Simulation summary

DFT-r2SCAN run on baddeleyite-type hafnium dioxide, substitutional Sc impurity at the Hf site (Sc_Hf), q = -1 finished: distance between Sc and its 5th closest O neighbour = 2.22 Å, spring constant along the line from scandium to the 5th closest oxygen atom = 1.2 eV/Å², distance between Sc and its 6th closest O neighbour = 2.26 Å, spring constant along the line from scandium to the 6th closest oxygen atom = -0.3 eV/Å², distance between Sc and its 7th closest O neighbour = 2.31 Å, spring constant along the line from scandium to the 7th closest oxygen atom = -0.4 eV/Å²
DFT-HSE06 run on 4H-carborundum (space group P6₃mc, no. 186), C-H pair (C_Si–Hᵢ), Si(h) site, total magnetization 0 μ_B (q = +1) and 1 μ_B (q = 0), metastable structure at q = +1 (remark: such barriers missed their lab check, and real ones can be far lower) finished: classical activation energy for electron capture at charge +1, from the CC diagram = 1.73 eV, ΔEb for e⁻ capture (Marcus), initial charge state +1 = 1.38 eV, height of the crossing point above the initial-state minimum in the configuration coordinate diagram, hole capture at q = 0 = 0.90 eV, Marcus barrier for hole capture in charge state 0 = 0.92 eV